Calculated properties

[r²SCAN] Al7GaN8 (No. 8), Au_Ga, alloy with an ordered atomic arrangement (remark: the spin is unsure): unpaired electrons (charge +2) = 2, unpaired electrons (charge +1) = 3, unpaired electrons (charge 0) = 2, unpaired electrons (charge -1) = 1, unpaired electrons (charge -2) = 0.0, local moment on the Au atom (charge +2, in its PAW sphere) = 0.46 μB
[r²SCAN] an O vacancy with added F near the interface of amorphous ZrO2 on amorphous Al2O3, 0.6 Å into the amorphous ZrO2 from interface 1 (remark: one site in one model; not checked against measurements): binding energy (positive if bound) relative to a free F atom (charge +1 before and after) = 6.48 eV, binding energy (positive if bound) relative to a free F atom (Fermi level at the CBM of amorphous ZrO2) = 5.77 eV